Computed values

Compound & Symmetry & System & Method & Ionization potential (IP) [eV] \\
\hline
ScInZnSe3 & P21/m & (010) surface, 7.7 Å film & r2SCAN & 5.06 \\